Simulation summary

When Ca2HgTl (space group #225) is calculated with DFT-r2SCAN, the bulk modulus K is 40 GPa.
When AgCd2InSe4 (space group #31) is calculated with r2SCAN+rVV10, the bulk modulus K is 54 GPa.
When MgO4V2 (space group #88) is calculated with r2SCAN+U, the bulk modulus K is 177 GPa.
We ran DFT-r2SCAN on InNa3O3 (space group #2) and found that its bulk modulus K is 48 GPa.